{"formula": "(101) surface of α-cristobalite SiO₂ with 4.9 Q³ silanols/nm²", "case": "band of the O-H stretch of hydrogen-bonded OH bonded to Si (the lower in wavenumber of 2 such; one mode per cell) at the reacting site after the step O-Hf(C5H5)(NMe2)2* → O-HfH(C5H5)(NMe2)* + MeN=CH2 (earlier: HfCp(NMe2)3 binds at O-H and loses NMe2 as HNMe2), cell covering 1.6 square nanometres", "xc": "r2SCAN+rVV10", "remark": "such values missed their lab check in r2SCAN+rVV10; the product may have lower forms; rough for a hydrogen-bonded group", "anharmonic frequency (Morse estimate) [cm^-1]": 3210}